[r2SCAN+rVV10] pyridine adsorbed on amorphous SiO2 with 2.1 OSiMe3 and 2.1 OH per nm², coverage 0.69 per nm², intact (remark: not checked against measurements; distant slab atoms move, so it may depend on the cell's size; one small patch, and a learned potential made the glass; the surface is metastable, as it has a lower form): adsorbate binding energy Eb (more negative = stronger binding) = -0.81 eV
[rev-vdW-DF2//r2SCAN+rVV10] O₃ adsorption complex on an isolated two-dimensional WS₂ single layer, adsorbed without dissociation, 0.72/nm² (remark: not checked against measurements): adsorbate binding energy Eb (more negative = stronger binding) = -0.26 eV
[ωB97M-V//r2SCAN+rVV10] Hf(OiPr)4 adsorbed on bare Cu2O(111), adsorbed without dissociation, 0.81/nm² (remark: not checked against measurements; counts from the monomer, though the vapour can be largely dimers): adsorbate binding energy Eb (more negative = stronger binding) = -4.41 eV
[rev-vdW-DF2//r2SCAN+rVV10] NH₃ on non-crystalline HfO₂ with 6.7 F per nm², adsorbed without dissociation, 0.84/nm² (remark: not checked against measurements; one small patch, and a learned potential made the glass; the surface is metastable, as it has a lower form; a bond of the surface opens): adsorbate binding energy Eb (more negative = stronger binding) = -1.47 eV